crystal & system & method & remark & E_m into a neighbouring V_Zr [eV] \\
\hline
Au_Zr in a-ZrB₂ & mean over sites & DFT (r2SCAN) & not checked against measurements; a learned potential made the glass; some hops end in hardly any well; only 2 sites gave a value; sites were chosen for an easy hop of the host's atom & 0.67 \\